DFT results

According to DFT-r2SCAN, Ba2Cu3O4Br2 [I4/mmm] has a site moments (O) of 0.08 μB.
According to r²SCAN+U, MnP4O12 [P21/c] has a site moments (Mn) of 2.54 μB.
At the DFT-r2SCAN level, GdMgNi4 [F-43m] shows a site moments (Gd) of 7.10 μB and a site moments (Ni) of -0.28 μB.
At the r²SCAN+rVV10 level, tetragonal Np1 Sb1 [P4/mmm] shows a site moments (Np) of 4.06 μB and a site moments (Sb) of -0.13 μB. Experiment gives Np1 Sb1 (Fm-3m) an ordered moment of 2.5 μB (for Np, 4.2 K).